Relaxed structures from a DFT study of an ordered monolayer of the carboxylic acid C12H24O3 (R-COOH → RCOO* + H*, R = 11-hydroxyundecyl, H* on a surface anion) on bare rutile TiO2(110)

They can include metastable forms, forms that only their symmetry keeps from distorting, and reference structures, such as a clean host or a free molecule. Many lattices were held, and may come from another functional. Learned potentials proposed many of the starting structures, and made any amorphous part.

A slab (24 C, 52 H, 32 O and 12 Ti atoms), relaxed in rev-vdW-DF2 with the first 18 atoms held:
120
Lattice="4.7614 3.4867 0 -3.8299 5.23 0 0 0 48" pbc="T T F"
H -3.136 5.734 1
H -0.756 7.477 1
H -0.01 4.998 1.433
H 2.371 6.741 1.433
O -1.346 6.812 1.391
O 1.035 8.555 1.391
O -1.915 2.615 2.001
O 0.466 4.358 2.001
Ti 0 0 3.27
Ti 2.381 1.743 3.27
O 0.441 1.895 3.27
Ti -0.725 3.487 3.27
O 2.821 3.639 3.27
O -1.89 5.078 3.27
Ti 1.656 5.23 3.27
O 0.491 6.821 3.27
O -1.915 2.615 4.538
O 0.466 4.358 4.538
O -3.816 5.22 5.307
O -1.424 6.975 5.308
O 0.035 2.457 6.541
O -1.46 4.505 6.541
Ti -2.62 6.099 6.536
Ti -1.904 2.614 6.555
O 2.422 4.206 6.56
Ti 0.479 4.351 6.634
O 0.921 6.249 6.562
Ti -0.24 7.842 6.56
O -3.799 5.232 7.864
O -1.443 6.962 7.864
O -1.896 2.641 8.534
O 0.456 4.343 8.549
Ti 2.398 1.761 9.806
Ti -0.742 3.467 9.835
O 2.823 3.657 9.753
Ti -3.814 5.234 9.805
O 0.506 6.816 9.791
O 0.462 1.893 9.912
O -1.883 5.098 9.943
Ti 1.704 5.258 9.893
O -1.896 2.604 11.074
O 0.486 4.366 11.135
O 2.645 2.001 11.85
O 4.483 3.322 11.827
H 0.166 4.437 12.097
C 3.566 2.664 12.436
H -1.757 2.651 12.56
O -1.856 2.684 13.594
O -0.425 4.457 13.583
C -0.181 7.861 13.943
C -1.234 3.705 14.153
H 0.451 6.977 14.161
H 1.749 1.662 14.276
H 4.21 3.526 14.263
H 1.723 3.414 14.555
C 2.328 2.501 14.702
C -1.621 3.94 15.592
H -2.332 4.788 15.565
H 1.627 5.889 15.789
H -0.728 4.32 16.116
C 2.588 2.265 16.194
C 2.51 6.257 16.341
H -0.592 6.607 16.304
H 3.22 5.412 16.379
H 0.686 1.297 16.566
H 3.169 3.114 16.608
C 1.33 2.066 17.04
H 0.734 2.997 17.043
H 1.404 7.518 17.702
C 2.116 6.671 17.756
H 0.585 5.176 18.074
H -1.753 3.573 18.286
C 1.626 1.648 18.482
H -1.588 5.958 18.473
H 2.196 4.692 18.625
C 1.497 5.549 18.582
H -0.258 0.644 18.826
H 2.249 2.425 18.968
C 0.374 1.406 19.325
H -0.232 2.331 19.356
C 1.143 5.99 20
H 0.453 6.853 19.952
H -0.407 4.526 20.349
H 2.059 6.36 20.502
H -2.549 5.256 20.722
C 0.674 0.95 20.753
C 0.517 4.886 20.845
H 1.203 4.017 20.879
H 3.544 3.438 21.09
H 1.304 1.712 21.254
H -1.18 1.635 21.629
C 4.182 4.193 21.593
H -0.496 6.192 22.242
C 0.187 5.322 22.27
H -1.373 3.87 22.592
H 1.112 5.672 22.768
C 4.477 3.734 23.021
H 1.223 8.02 22.993
H 0.235 3.326 23.085
C -0.441 4.202 23.092
H 2.556 2.785 23.412
H 0.374 0.991 23.512
C 3.214 3.551 23.865
H 2.639 4.493 23.865
C -0.755 4.566 24.543
H -1.417 5.452 24.578
H 2.408 6.608 24.735
H 0.18 4.842 25.066
H -0.743 2.514 25.192
C 3.506 3.166 25.314
C -1.414 3.388 25.257
H 0.058 7.361 25.368
H 4.297 3.827 25.723
O 2.337 3.221 26.145
H 2.261 4.144 26.478
C -1.74 3.634 26.713
H -2.377 4.529 26.829
O 2.311 5.948 27.195
H -0.812 3.781 27.296
H 2.079 6.079 28.131

A slab (24 C, 52 H, 32 O and 12 Ti atoms), relaxed in rev-vdW-DF2 with the first 18 atoms held:
120
Lattice="4.7614 3.4867 0 -3.8299 5.23 0 0 0 48" pbc="T T F"
H -3.136 5.734 1
H -0.756 7.477 1
H -0.01 4.998 1.433
H 2.371 6.741 1.433
O -1.346 6.812 1.391
O 1.035 8.555 1.391
O -1.915 2.615 2.001
O 0.466 4.358 2.001
Ti 0 0 3.27
Ti 2.381 1.743 3.27
O 0.441 1.895 3.27
Ti -0.725 3.487 3.27
O 2.821 3.639 3.27
O -1.89 5.078 3.27
Ti 1.656 5.23 3.27
O 0.491 6.821 3.27
O -1.915 2.615 4.538
O 0.466 4.358 4.538
O -3.795 5.219 5.311
O -1.426 6.954 5.31
O 0.045 2.455 6.542
O 2.421 4.194 6.522
Ti -0.222 7.84 6.543
Ti -1.893 2.599 6.626
Ti 0.488 4.345 6.554
O -1.454 4.499 6.578
Ti -2.603 6.097 6.562
O 0.924 6.241 6.56
O 4.76 3.486 7.872
O -1.426 6.984 7.87
O 0.52 4.334 8.53
O 2.866 6.046 8.546
O -1.856 5.045 9.743
O 0.467 1.886 9.813
Ti -3.79 5.228 9.816
Ti 1.65 5.199 9.826
Ti -1.415 6.96 9.814
Ti -0.666 3.496 9.887
O 0.521 6.815 9.893
O 2.863 3.607 9.973
O -1.89 2.615 11.125
O 0.478 4.355 11.066
O -1.616 6.668 11.834
O -3.448 5.342 11.874
H 2.718 5.94 12.12
C -2.443 5.895 12.438
H 0.792 4.153 12.475
O 0.911 3.918 13.486
O 2.435 5.609 13.633
H -1.438 4.693 13.819
C -2.123 5.563 13.88
C 1.782 4.67 14.125
H -1.529 6.398 14.289
H 0.819 7.962 14.257
C -3.306 5.21 14.783
H -0.089 0.886 14.938
H 2.617 3.338 15.482
C 1.979 4.236 15.55
H 0.084 3.212 15.707
H -2.232 3.735 15.926
C -2.848 4.63 16.13
H 2.569 5.006 16.071
C 0.716 3.871 16.327
H 0.121 4.78 16.531
H 0.05 7.096 16.526
H -2.18 5.352 16.64
C 0.765 7.744 17.074
H 4.033 3.426 17.345
H 1.643 2.249 17.392
C 1.079 3.169 17.631
H -0.827 2.199 17.904
H 1.73 6.098 18.101
H 1.774 3.803 18.216
C 1.183 7.023 18.359
C -0.118 2.809 18.496
H -0.735 6.08 18.695
H -0.667 3.728 18.774
H -2.859 4.165 18.918
C 0.003 6.674 19.271
H 0.803 1.115 19.465
H -0.522 7.605 19.559
C 0.276 2.044 19.754
H 3.119 4.597 20.073
H 1.013 2.639 20.329
H 0.905 4.966 20.25
C 0.387 5.9 20.535
C -0.904 1.699 20.652
H -1.426 2.629 20.944
H -1.548 4.986 20.856
H 1.124 6.488 21.115
C -0.803 5.565 21.436
H 0.932 8.702 21.606
H -1.312 6.501 21.73
C -0.51 0.921 21.903
H 2.318 3.511 22.206
H 0.067 3.836 22.41
H 0.237 1.502 22.477
C -0.426 4.783 22.697
C 3.064 4.075 22.799
H -2.376 3.893 23.063
H 2.557 5.012 23.098
H 0.328 5.357 23.267
C -1.623 4.495 23.604
H 0.129 7.579 23.751
H -2.119 5.444 23.867
C 3.421 3.269 24.047
H 1.467 2.362 24.19
H -0.938 2.738 24.702
H 4.126 3.839 24.68
C 2.181 2.888 24.852
C -1.239 3.784 24.888
H 1.665 3.802 25.195
H -0.382 4.293 25.365
O -2.38 3.816 25.785
H -0.653 6.425 25.763
C 2.462 1.986 26.051
H -2.591 5.684 26.344
O 1.249 1.412 26.568
H -2.158 3.284 26.572
H 2.941 2.567 26.861

A slab (24 C, 52 H, 32 O and 12 Ti atoms), relaxed in rev-vdW-DF2 with the first 18 atoms held:
120
Lattice="-6.2106 3.4867 0 -4.7614 -3.4867 0 0 0 48" pbc="T T F"
H -10.278 0.504 1
H -7.898 2.247 1
H -7.152 -0.232 1.433
H -4.771 1.511 1.433
O -8.488 1.582 1.391
O -6.107 3.325 1.391
O -6.676 -0.872 2.001
O -4.296 0.872 2.001
Ti -2.381 -1.743 3.27
O -4.321 -1.591 3.27
O -9.032 -0.152 3.27
Ti -5.486 0 3.27
Ti 0 0 3.27
O -1.94 0.152 3.27
O -6.651 1.591 3.27
Ti -3.105 1.743 3.27
O -6.676 -0.872 4.538
O -4.296 0.872 4.538
O -10.946 -0.013 5.314
O -8.571 1.728 5.315
O -4.718 -1.036 6.536
Ti -6.652 -0.882 6.548
O -2.339 0.711 6.541
Ti -7.373 2.611 6.541
O -8.596 -0.729 6.565
Ti -9.747 0.866 6.576
Ti -4.278 0.86 6.621
O -6.219 1.01 6.555
O -8.574 1.741 7.885
O -6.206 3.478 7.876
O -6.623 -0.887 8.518
O -4.278 0.849 8.539
Ti -7.803 -1.695 9.797
O -4.306 -1.603 9.824
O -9.009 -0.185 9.772
Ti -8.592 1.735 9.843
Ti -6.195 3.442 9.815
Ti -5.454 -0.034 9.887
O -1.916 0.115 9.933
O -6.642 1.581 9.921
O -6.666 -0.88 11.037
O -4.256 0.869 11.117
O -10.698 0.124 11.859
O -8.863 1.445 11.9
H -3.873 0.887 12.054
H -6.557 -0.694 12.467
C -9.782 0.764 12.481
O -6.454 -0.643 13.504
O -3.177 1.116 13.467
C -9.799 0.746 14.005
C -7.196 -1.577 14.066
H -4.019 -1.762 14.299
H -0.647 -0.4 14.305
H -8.746 0.779 14.336
H -5.397 2.112 14.301
C -5.81 3.071 14.659
C -7.09 -1.591 15.563
H -6.025 -1.508 15.84
H -2.472 -0.231 15.826
H -4.018 0.594 15.768
H -7.556 -0.658 15.93
C -2.994 0.678 16.169
C -5.773 3.104 16.202
H -9.485 -0.304 16.546
H -7.449 1.753 16.496
H -4.815 -2.951 16.573
H -5.875 0.971 16.562
C -6.418 1.88 16.878
C -3.027 0.728 17.684
H -4.677 -0.645 17.853
H -3.095 -1.41 17.959
H -3.581 1.625 18.014
H -2 0.852 18.081
C -3.663 -0.518 18.279
C -6.459 1.935 18.416
H -8.092 0.526 18.656
H -7.022 2.828 18.739
H -6.496 -0.205 18.765
H -5.434 2.077 18.807
C -7.075 0.686 19.065
C -3.749 -0.474 19.796
H -5.375 -1.88 19.964
H -3.78 -2.613 20.084
H -4.331 0.412 20.106
H -2.735 -0.322 20.214
C -4.366 -1.729 20.394
C -7.16 0.733 20.599
H -8.781 -0.693 20.789
H -7.18 -1.412 20.898
H -7.75 1.613 20.912
H -6.149 0.891 21.019
C -7.77 -0.533 21.213
C -4.462 -1.681 21.914
H -1.327 0.399 22.072
H -5.045 -0.795 22.22
H -5.943 3.155 22.187
H -3.449 -1.533 22.336
C -5.081 -2.939 22.507
C -7.873 -0.52 22.744
H -4.752 1.555 22.862
H -3.159 0.809 22.981
H -8.468 0.352 23.068
H -6.871 -0.373 23.189
C -3.746 1.687 23.3
C -5.182 -2.932 24.032
H -6.609 1.894 24.143
H -2.019 -0.909 24.176
H -5.792 -2.072 24.363
H -4.173 -2.772 24.463
C -7.201 2.727 24.56
C -3.891 1.672 24.819
H -9.172 -0.913 25.175
H -4.158 -0.263 25.214
H -7.668 -1.823 25.319
O -4.689 0.554 25.277
C -7.195 2.569 26.081
H -6.548 0.741 26.215
O -7.38 1.201 26.461
H -6.249 2.966 26.5
H -1.805 -0.35 26.552

A slab (24 C, 54 H, 45 O and 18 Ti atoms), relaxed in rev-vdW-DF2 with the first 27 atoms held:
141
Lattice="-8.5913 1.7433 0 1.4492 -6.9734 0 0 0 48" pbc="T T F"
H -6.449 -4.726 1
H -4.068 -2.983 1
H -1.687 -1.239 1
H -3.322 -5.462 1.433
H -0.941 -3.719 1.433
O -4.658 -3.648 1.391
O -2.277 -1.905 1.391
H -7.152 -0.232 1.433
O -8.488 1.582 1.391
O -0.466 -4.358 2.001
O -6.676 -0.872 2.001
O -4.296 0.872 2.001
O -5.202 -5.382 3.27
Ti -1.656 -5.23 3.27
O -2.821 -3.639 3.27
Ti -4.761 -3.487 3.27
Ti 0.725 -3.487 3.27
O -6.701 -3.335 3.27
O -0.441 -1.895 3.27
Ti -2.381 -1.743 3.27
O -4.321 -1.591 3.27
Ti -5.486 0 3.27
Ti 0 0 3.27
O -1.94 0.152 3.27
O -0.466 -4.358 4.538
O -6.676 -0.872 4.538
O -4.296 0.872 4.538
O -7.131 -5.229 5.309
O -4.748 -3.484 5.312
O -2.367 -1.745 5.311
Ti -5.942 -4.372 6.534
O -2.397 -4.21 6.541
Ti -3.563 -2.602 6.545
O -0.014 -2.465 6.543
O -6.225 1.026 6.534
O -0.899 -6.259 6.561
Ti -2.841 -6.091 6.58
Ti -0.463 -4.361 6.605
O -7.105 -2.767 6.566
O -4.723 -1.026 6.558
Ti -6.675 -0.88 6.601
Ti -1.181 -0.876 6.565
O -4.738 -3.497 7.885
O -2.356 -1.765 7.87
O -8.57 1.735 7.86
O -2.871 -6.072 8.533
O -0.486 -4.337 8.537
O -6.674 -0.826 8.532
Ti -7.145 -5.199 9.804
Ti -4.769 -3.465 9.799
O -6.712 -3.329 9.831
O -0.413 -1.887 9.811
Ti -2.38 -1.734 9.819
O -4.297 -1.55 9.844
Ti -5.47 0.034 9.759
O -1.962 0.171 9.772
Ti 0.643 -3.489 9.895
O -5.214 -5.364 9.956
Ti -1.612 -5.209 9.956
O -2.842 -3.607 9.965
O -2.876 -6.082 11.121
O -0.455 -4.354 11.085
O -6.615 -0.934 11.143
H -6.112 -1.601 11.676
O -0.296 -0.127 11.814
H -3.359 -5.504 11.917
O -4.951 -3.192 11.858
O -2.111 -1.485 11.857
C -1.236 -0.745 12.429
C -4.512 -3.742 12.934
O -3.871 -4.832 12.99
H -0.545 -5.44 13.452
H -5.402 -1.085 13.545
C -1.349 -0.493 13.908
H -3.313 0.444 13.895
H -6.726 -2.194 13.967
C -0.825 -6.253 14.147
C -4.74 -3.028 14.249
C -5.715 -1.857 14.271
H -0.341 -0.28 14.298
H -1.747 -1.389 14.411
H -3.737 -2.686 14.569
H -5.029 -3.796 14.988
H -6.617 0.66 15.041
H -1.535 -3.792 15.084
C -0.746 -5.737 15.584
H -7.81 -0.514 15.634
H -2.748 -4.932 15.667
C -5.767 -1.229 15.665
H 0.29 -5.408 15.797
C -1.712 -4.583 15.841
C -6.795 -0.109 15.819
H -4.762 -0.835 15.917
H -2.405 0.412 16.295
H -5.977 -2.016 16.417
H -6.241 -4.568 16.725
H -2.496 -2.085 16.736
C -1.596 -3.983 17.243
C -6.735 0.523 17.21
H -0.21 -0.572 17.329
H -0.572 -3.585 17.393
H -3.638 -3.28 17.36
H -5.728 0.958 17.367
C -6.34 -5.376 17.477
C -2.616 -2.876 17.503
H -1.723 -4.783 17.999
H -6.834 -0.276 17.972
H -3.429 -0.371 18.287
H -7.009 -2.824 18.401
C -6.227 -4.78 18.881
C -2.521 -2.238 18.889
H -4.568 -1.553 18.937
H 0.359 -5.694 18.997
H -5.19 -4.427 19.045
H -1.502 -1.827 19.038
C -7.187 -3.622 19.15
C -3.555 -1.13 19.084
H -7.838 1.399 19.634
H -2.664 -3.013 19.668
H -2.994 -5.572 19.775
H -7.48 -1.002 19.972
C -3.5 -0.437 20.446
H -5.565 0.191 20.397
H -0.28 -3.624 20.628
C -7.021 -3.033 20.554
H -2.495 0.01 20.594
C -4.573 0.646 20.571
H -5.945 -2.86 20.746
C -7.783 -1.721 20.755
H -3.632 -1.191 21.246
H -7.34 -3.777 21.309
C -3.147 -5.618 21.921
O -4.237 -4.697 22.035
H -5.065 -5.227 22.075
H -2.226 -5.023 22.058
H -0.291 -1.402 22.081
C -7.501 -1.091 22.114
O -7.915 0.292 22.198
H -6.417 -1.072 22.304
H -4.625 0.611 22.743
H 0.623 -3.42 22.928

A slab (24 C, 54 H, 45 O and 18 Ti atoms), relaxed in rev-vdW-DF2 with the first 27 atoms held:
141
Lattice="7.142 5.2301 0 -3.8299 5.23 0 0 0 48" pbc="T T F"
H -3.136 5.734 1
H -0.756 7.477 1
H 1.625 9.221 1
H -0.01 4.998 1.433
H 2.371 6.741 1.433
O -1.346 6.812 1.391
H 4.751 8.485 1.433
O 1.035 8.555 1.391
O 3.415 10.299 1.391
O -1.915 2.615 2.001
O 0.466 4.358 2.001
O 2.846 6.102 2.001
Ti 0 0 3.27
Ti 2.381 1.743 3.27
O 0.441 1.895 3.27
Ti -0.725 3.487 3.27
Ti 4.761 3.487 3.27
O 2.821 3.639 3.27
O -1.89 5.078 3.27
Ti 1.656 5.23 3.27
O 5.202 5.382 3.27
O 0.491 6.821 3.27
Ti 4.037 6.973 3.27
O 2.871 8.565 3.27
O -1.915 2.615 4.538
O 0.466 4.358 4.538
O 2.846 6.102 4.538
O -3.803 5.22 5.302
O -1.422 6.966 5.315
O 0.951 8.698 5.307
O 0.047 2.456 6.535
O 2.419 4.195 6.542
O 4.804 5.942 6.541
Ti 2.138 9.571 6.509
Ti -1.895 2.603 6.581
Ti 0.491 4.35 6.582
O -1.453 4.502 6.553
Ti -2.61 6.094 6.556
Ti 2.866 6.089 6.611
O 0.923 6.243 6.563
Ti -0.249 7.823 6.578
O 3.304 7.986 6.565
O -3.807 5.227 7.847
O 4.768 3.496 7.856
O -1.433 6.96 7.892
O -1.868 2.602 8.527
O 0.494 4.341 8.549
O 2.85 6.065 8.545
Ti -0.665 3.457 9.731
O 2.899 8.532 9.733
O 5.233 5.401 9.801
Ti 0.958 8.694 9.781
Ti 3.341 10.413 9.755
O 0.437 1.869 9.895
O 2.847 3.629 9.902
O -1.881 5.062 9.89
O 0.518 6.83 9.886
Ti 4.011 6.898 9.866
Ti -1.433 6.962 9.881
Ti 1.718 5.239 10.002
O -1.923 2.658 11.148
O 0.441 4.358 11.134
O 2.878 6.118 11.097
H -2.336 3.313 11.751
O -1.428 6.967 11.844
O 1.22 8.91 11.811
O 3.119 10.15 11.825
H -0.09 4.746 11.977
C 5.942 4.37 12.409
C -1.444 6.301 12.945
O -0.867 5.186 13.097
H 1.753 3.749 13.427
H 5.47 6.733 13.402
H 3.969 5.849 13.701
H 0.552 1.602 13.809
C 5.769 4.638 13.877
C 1.62 1.689 14.085
C 5.009 5.969 14.056
C 1.932 3.168 14.348
H 1.385 9.039 14.345
H 2.933 9.944 14.344
H 3.004 3.286 14.594
H 1.058 5.783 14.932
H -2.376 3.306 14.992
H -2.043 6.31 14.988
H 0.003 3.552 15.225
H 3.266 7.686 15.407
C 1.067 3.697 15.492
C 5.041 6.456 15.502
C 4.33 7.793 15.691
C 1.285 5.171 15.826
H 6.092 6.555 15.831
H 2.351 5.349 16.066
H 4.588 5.695 16.168
H 1.248 3.088 16.401
H 0.267 7.717 16.46
H -2.986 5.184 16.669
H -0.645 5.405 16.77
C 0.415 5.627 16.999
C 4.433 8.316 17.122
H 2.662 9.556 17.058
C 0.552 7.109 17.342
C 3.727 9.65 17.347
H -1.642 3.184 17.4
H 1.616 7.348 17.539
H 4.013 7.562 17.817
H 0.661 5.02 17.895
H 3.354 4.376 17.962
H 2.471 2.062 18.34
H 0.25 1.808 18.435
C -0.298 7.536 18.54
H 5.885 6.151 18.64
C -3.326 4.914 18.79
C 3.653 3.795 18.858
C -0.225 1.002 19.03
H 4.719 4.055 19.027
H -2.266 5.01 19.092
H 2.534 6.277 19.324
H -0.019 6.933 19.428
H 3.395 9.371 19.463
H 1.765 3.97 19.908
C 2.821 4.266 20.054
C 2.92 5.782 20.237
H 5.106 7.852 20.166
H -0.554 3.565 20.306
H 3.981 6.073 20.325
C -0.284 1.409 20.503
C -1.087 2.69 20.726
H 1.799 8.147 20.753
H 0.738 1.503 20.916
H 3.159 3.751 20.974
H 6.391 5.815 21.079
H 1.105 6.013 21.424
C 2.167 6.326 21.443
O 2.253 7.768 21.53
H 3.876 8.853 22.102
C -1.429 2.954 22.191
O -2.393 4.001 22.347
H 2.605 5.955 22.382
H 5.347 7.247 22.659
H -0.533 3.265 22.754

A slab (24 C, 54 H, 45 O and 18 Ti atoms), relaxed in rev-vdW-DF2 with the first 27 atoms held:
141
Lattice="-8.5913 1.7433 0 1.4492 -6.9734 0 0 0 48" pbc="T T F"
H -6.449 -4.726 1
H -4.068 -2.983 1
H -1.687 -1.239 1
H -3.322 -5.462 1.433
H -0.941 -3.719 1.433
O -4.658 -3.648 1.391
O -2.277 -1.905 1.391
H -7.152 -0.232 1.433
O -8.488 1.582 1.391
O -0.466 -4.358 2.001
O -6.676 -0.872 2.001
O -4.296 0.872 2.001
O -5.202 -5.382 3.27
Ti -1.656 -5.23 3.27
O -2.821 -3.639 3.27
Ti -4.761 -3.487 3.27
Ti 0.725 -3.487 3.27
O -6.701 -3.335 3.27
O -0.441 -1.895 3.27
Ti -2.381 -1.743 3.27
O -4.321 -1.591 3.27
Ti -5.486 0 3.27
Ti 0 0 3.27
O -1.94 0.152 3.27
O -0.466 -4.358 4.538
O -6.676 -0.872 4.538
O -4.296 0.872 4.538
O -4.74 -3.495 5.315
O -2.361 -1.758 5.307
O -8.569 1.733 5.305
O -0.896 -6.264 6.547
O -7.104 -2.779 6.542
O -4.715 -1.03 6.539
Ti -1.175 -0.886 6.517
Ti -2.829 -6.102 6.569
Ti -5.917 -4.367 6.553
Ti -0.452 -4.37 6.611
O -2.389 -4.216 6.553
Ti -3.564 -2.622 6.582
O -0.005 -2.471 6.563
Ti -6.663 -0.893 6.588
O -6.225 1.01 6.555
O -7.13 -5.228 7.854
O -4.741 -3.502 7.891
O -2.366 -1.749 7.862
O -2.842 -6.096 8.531
O -0.452 -4.372 8.546
O -6.63 -0.918 8.535
Ti -5.432 -0.03 9.718
O -0.411 -1.922 9.756
Ti -2.348 -1.768 9.8
O -1.931 0.152 9.802
Ti -8.569 1.718 9.76
O -5.198 -5.399 9.881
O -2.804 -3.631 9.909
Ti 0.682 -3.554 9.907
Ti -4.746 -3.505 9.882
O -6.685 -3.349 9.909
O -4.296 -1.594 9.879
Ti -1.596 -5.239 9.964
O -0.453 -4.358 11.1
O -6.682 -0.811 11.146
O -4.305 0.847 11.105
O -2.079 -1.542 11.842
O -0.196 -0.276 11.819
H -7.06 -0.163 11.777
O -4.747 -3.469 11.865
H -3.39 -5.732 11.955
C -1.178 -0.846 12.423
C -4.536 -4.079 12.972
O -4.081 -5.26 13.063
H -5.562 -1.485 13.418
H -0.553 -5.563 13.451
C -1.303 -0.599 13.902
H -3.294 0.276 13.871
H -6.806 -2.602 13.997
C -0.818 -6.39 14.137
C -5.803 -2.193 14.228
C -4.774 -3.319 14.252
H -0.306 -0.357 14.302
H -1.681 -1.506 14.403
H -3.782 -2.898 14.514
H -6.749 0.359 14.947
H -4.999 -4.055 15.042
H -1.589 -3.952 15.092
C -0.769 -5.886 15.579
H -2.787 -5.123 15.648
C -5.813 -1.483 15.582
H -7.883 -0.845 15.6
C -6.878 -0.4 15.742
H 0.256 -5.537 15.81
C -1.761 -4.755 15.837
H -4.815 -1.033 15.757
H -2.42 0.252 16.278
H -5.945 -2.233 16.389
H -6.344 -4.851 16.641
H -2.569 -2.269 16.734
C -6.796 0.261 17.12
C -1.67 -4.167 17.246
H -5.794 0.719 17.241
H -3.715 -3.467 17.346
H -0.28 -0.873 17.266
H -0.65 -3.769 17.415
C -7.865 1.316 17.397
C -2.694 -3.063 17.498
H -6.856 -0.527 17.897
H -1.809 -4.974 17.992
H -7.107 -3.11 18.323
H -3.528 -0.566 18.287
C -6.295 -5.054 18.796
H 0.28 -5.999 18.919
H -5.262 -4.682 18.945
C -2.612 -2.429 18.887
H -4.663 -1.758 18.926
H -1.596 -2.013 19.043
C -7.271 -3.911 19.071
C -3.653 -1.329 19.081
H -7.882 1.126 19.555
H -2.754 -3.209 19.662
H -3.119 -5.782 19.79
H -7.58 -1.294 19.893
C -3.61 -0.644 20.447
H -5.681 -0.04 20.387
H -0.38 -3.927 20.538
C -7.113 -3.322 20.476
H -2.611 -0.187 20.601
C -4.696 0.424 20.577
C 0.706 -3.759 20.673
H -6.039 -3.142 20.672
H 1.162 -5.812 21.23
H -3.735 -1.404 21.242
C -3.291 -5.858 21.936
H -0.424 -1.71 22.002
C -7.62 -1.385 22.034
H -5.214 -5.494 22.067
H -2.379 -5.254 22.089
O -4.393 -4.953 22.052
O -8.047 -0.005 22.112
H -6.537 -1.357 22.234
H -4.766 0.359 22.747
H 0.502 -3.716 22.845

A slab (12 C, 28 H, 29 O and 12 Ti atoms), relaxed in rev-vdW-DF2 with the first 18 atoms held:
81
Lattice="4.7614 3.4867 0 -3.8299 5.23 0 0 0 48" pbc="T T F"
H -3.136 5.734 1
H -0.756 7.477 1
H -0.01 4.998 1.433
H 2.371 6.741 1.433
O -1.346 6.812 1.391
O 1.035 8.555 1.391
O -1.915 2.615 2.001
O 0.466 4.358 2.001
Ti 0 0 3.27
Ti 2.381 1.743 3.27
O 0.441 1.895 3.27
Ti -0.725 3.487 3.27
O 2.821 3.639 3.27
O -1.89 5.078 3.27
Ti 1.656 5.23 3.27
O 0.491 6.821 3.27
O -1.915 2.615 4.538
O 0.466 4.358 4.538
O -3.825 5.229 5.312
O -1.427 6.979 5.313
Ti -1.904 2.619 6.544
O -1.468 4.508 6.533
Ti -2.622 6.104 6.534
O 0.03 2.456 6.557
O 2.423 4.209 6.581
O 0.919 6.257 6.562
Ti -0.242 7.848 6.552
Ti 0.472 4.358 6.684
O -3.788 5.22 7.874
O -1.449 6.962 7.869
O -1.899 2.668 8.545
O 0.423 4.373 8.556
O 2.823 3.677 9.725
Ti -0.01 0.052 9.792
Ti 2.395 1.774 9.788
Ti 1.697 5.302 9.841
O 0.476 6.813 9.835
O 0.447 1.906 9.922
Ti -0.807 3.485 9.943
O -1.88 5.12 9.988
O 2.833 6.08 11.077
O 0.527 4.319 11.197
O 2.537 2.157 11.847
O 4.463 3.351 11.814
H 0.996 3.662 11.757
C 3.487 2.805 12.422
H -2.564 3.638 13.608
C 3.399 2.972 13.918
H 0.398 0.715 14.081
H 2.648 3.772 14.085
H -0.87 7.28 14.331
C -2.854 3.936 14.634
C 0.887 8.561 14.594
H -0.202 2.865 14.751
H -1.109 5.178 14.91
H 1.445 6.533 15.106
C -1.622 4.35 15.438
H 4.5 3.648 15.63
C -0.619 3.235 15.708
H 1.089 4.488 16.144
H 1.864 2.07 16.166
H -1.148 2.374 16.164
H -1.954 4.767 16.409
C 0.507 3.686 16.641
C 1.456 2.568 17.063
H 0.197 6.812 17.239
H 3.098 3.917 17.446
H 0.062 4.147 17.543
H 0.886 1.788 17.604
C 2.612 3.051 17.939
H 2.424 6.295 18.201
C -0.163 7.207 18.208
H -3.293 5.12 18.483
H -0.623 6.351 18.737
H 2.216 3.436 18.899
C 1.029 7.737 19.006
C 2.121 6.699 19.188
O -1.519 3.847 19.834
H 1.747 5.854 19.798
H -0.852 3.166 20.037
H 0.701 8.095 19.999

A slab (12 C, 28 H, 29 O and 12 Ti atoms), relaxed in rev-vdW-DF2 with the first 18 atoms held:
81
Lattice="4.7614 3.4867 0 -3.8299 5.23 0 0 0 48" pbc="T T F"
H -3.136 5.734 1
H -0.756 7.477 1
H -0.01 4.998 1.433
H 2.371 6.741 1.433
O -1.346 6.812 1.391
O 1.035 8.555 1.391
O -1.915 2.615 2.001
O 0.466 4.358 2.001
Ti 0 0 3.27
Ti 2.381 1.743 3.27
O 0.441 1.895 3.27
Ti -0.725 3.487 3.27
O 2.821 3.639 3.27
O -1.89 5.078 3.27
Ti 1.656 5.23 3.27
O 0.491 6.821 3.27
O -1.915 2.615 4.538
O 0.466 4.358 4.538
O -3.792 5.214 5.311
O -1.427 6.95 5.313
O 0.044 2.445 6.55
Ti -1.894 2.597 6.546
O 2.431 4.194 6.523
Ti -0.23 7.834 6.532
O -1.46 4.494 6.591
Ti -2.612 6.088 6.553
O 0.932 6.246 6.568
Ti 0.493 4.342 6.682
O 4.751 3.49 7.876
O -1.418 6.977 7.866
O 2.866 6.031 8.542
O 0.543 4.325 8.554
O -1.861 5.028 9.723
O 0.488 1.892 9.838
Ti -0.733 3.404 9.84
Ti -1.432 6.934 9.779
Ti 0.975 8.653 9.801
Ti 1.771 5.22 9.942
O 0.518 6.8 9.917
O 2.844 3.584 9.991
O -1.868 2.624 11.072
O 0.432 4.392 11.196
H -0.04 5.053 11.748
O -3.499 5.362 11.828
O -1.57 6.552 11.834
C -2.519 5.92 12.425
H 1.252 3.378 13.619
C -2.44 5.771 13.923
H -1.931 4.8 14.097
H -0.71 7.037 14.172
H 0.361 0.417 14.297
C 2.129 1.668 14.639
C 1.385 3.004 14.652
H 1.222 5.862 14.771
H 3.109 4.254 15.021
H 0.368 2.854 15.069
C 2.134 4.035 15.499
C 1.391 5.346 15.736
H -1.517 6.582 15.681
H 0.384 5.124 16.145
H -1.657 3.075 16.247
H 1.059 8.069 16.166
H 2.374 3.582 16.481
C 2.136 6.27 16.703
C 1.361 7.53 17.082
H 0.309 1.569 17.237
H -1.616 5.173 17.541
H 2.385 5.71 17.623
H 0.42 7.237 17.585
C -2.613 4.989 17.989
C 0.524 1.103 18.218
H 0.523 3.877 18.204
H 2.359 2.201 18.586
H -0.459 0.944 18.701
H -2.422 4.495 18.96
C 1.366 2.072 19.053
C 0.719 3.442 19.197
H -0.256 3.359 19.717
O 1.566 4.402 19.861
H 1.546 1.639 20.058
H 1.805 4.04 20.734
